compound  case  method  remark  result
N on O's site in a stack of amorphous HfO2 between Ru(0001) electrodes  4.9 Å from the electrode's outer plane at interface 1, in the amorphous HfO2, at a site bonded to 3 Hf, 10.5×10¹³ per cm²  HSE  one site in one model; includes a wider rearrangement of the stack; run without spin; not checked against measurements  formation energy at the electrode's Fermi level (against N2 molecules and O2 molecules) 3.67 eV
fluorine on oxygen's site in a stack of monoclinic HfO<sub>2</sub>(001) sandwiched between TiN(111) electrodes  within the monoclinic HfO<sub>2</sub> layer, d = 8.4 Å from the electrode's outermost plane, interface 1, 3 Hf neighbours, 6.3×10¹³ cm^-2  LAK  one site in one model; not checked against measurements  formation energy at the electrode's Fermi level (against F2 molecules and O2 molecules) 0.80 eV